| formula | case | functional | remark | quadrupole coupling C_Q of ⁶⁷Zn [MHz] |
|---|---|---|---|---|
| amorphous InGaZnO4 of low density (5.53 g/cm³) | Zn atom (bonded to 4 O at 1.87 to 2.14 Å), defect-free, quenched sample 6 | HSE06 on r2SCAN geometries | such values missed their lab check; a learned potential made the glass | 45.4 |